DFT results

V_As defect in the vicinity of the interface between HfO2 and the In-terminated (001) surface of InAs, site 1.9 Å inside InAs from interface 1, where the upper (001) face of InAs, terminated by cations, meets HfO2, with 4 In nearest neighbours; HISS (remark: one site in one model; one charge is only metastable; includes a wider rearrangement of the stack; not converged with the cell's size; the same calculation in HSE06 missed its lab check); thermodynamic charge transition level ε(+1/-1) referenced to the InAs valence band maximum 0.85 eV; thermodynamic charge transition level ε(0/-1) referenced to the InAs valence band maximum 0.73 eV; thermodynamic charge transition level ε(-1/-2) referenced to the InAs valence band maximum 1.38 eV; thermodynamic charge transition level ε(-1/-3) referenced to the InAs valence band maximum 1.26 eV; thermodynamic charge transition level ε(-2/-3) referenced to the InAs valence band maximum 1.14 eV; thermodynamic charge transition level ε(-3/-4) referenced to the InAs valence band maximum 2.30 eV
an As vacancy near the interface of Al2O3 on In-terminated InAs(001), 2.0 Å into the InAs from interface 1, the upper cation-terminated (001) face of InAs against Al2O3, at a site bonded to 4 In; DFT-HSE06 (remark: one site in one model; one charge is only metastable; includes a wider rearrangement of the stack; the defect moves or rebonds away from this site; not converged with the cell's size; this method missed its lab check); thermodynamic charge transition level ε(+3/+2) referenced to the InAs valence band maximum 0.39 eV; E_CBM(InAs) − ε(+3/+2) -0.14 eV; defect level (+3/+2) above EV of a-Al2O3 2.73 eV; (+3/+2) charge transition level below the CBM of amorphous Al2O3 2.71 eV; thermodynamic charge transition level ε(-1/-3) referenced to the InAs valence band maximum 1.50 eV; E_CBM(InAs) − ε(-1/-3) -1.25 eV